Calculated properties

K<sub>2</sub>CrSe<sub>3</sub> [C2/c] / r²SCAN+rVV10 fit to orders, Monte Carlo / T<sub>C</sub> (energy-mapping method): 60 K
AlCr7O12 [P3], transition: Curie / r²SCAN+U fit to orders, Monte Carlo / T<sub>C</sub> (energy-mapping method): 230 K
low-temperature V<sub>3</sub>O<sub>5</sub> / r²SCAN+U fit to orders, Monte Carlo / T<sub>C</sub> (energy-mapping method): 146 K
KCrTe2 [R-3m] / r²SCAN+rVV10 fit to orders, Monte Carlo / T<sub>C</sub> (energy-mapping method): 151 K
Y<sub>2</sub>NiFeO<sub>6</sub> [P2<sub>1</sub>/c] / r²SCAN+U fit to orders, Monte Carlo / T<sub>C</sub> (energy-mapping method): 232 K
MnNBr [Pmmn] / r²SCAN+rVV10 fit to orders, Monte Carlo / T<sub>C</sub> (energy-mapping method): 200 K
BiZnFe<sub>11</sub>O<sub>19</sub> [P6<sub>3</sub>mc], transition: Curie / r²SCAN+U fit to orders, Monte Carlo / T<sub>C</sub> (energy-mapping method): 484 K
V<sub>7</sub>WO<sub>16</sub> [Cm] / r²SCAN+U fit to orders, Monte Carlo / T<sub>C</sub> (energy-mapping method): 147 K
CrSeBr [Pmmn] / r²SCAN+rVV10 fit to orders, Monte Carlo / T<sub>C</sub> (energy-mapping method): 195 K
CuMnVSe<sub>4</sub> [Imma], transition: Curie / r²SCAN+rVV10 fit to orders, Monte Carlo / T<sub>C</sub> (energy-mapping method): 548 K
NdMn3V4O12 [Im-3] / r²SCAN+U fit to orders, Monte Carlo / T<sub>C</sub> (energy-mapping method): 318 K
CrVO<sub>4</sub> [Pmn2<sub>1</sub>] / r²SCAN+U fit to orders, Monte Carlo / T<sub>C</sub> (energy-mapping method): 78 K
BiMnO<sub>3</sub> [P2<sub>1</sub>/c] / r²SCAN+U fit to orders, Monte Carlo / T<sub>C</sub> (energy-mapping method): 451 K [expt.: BiMnO3 (perovskite): Curie temperature = 105 K (bulk)]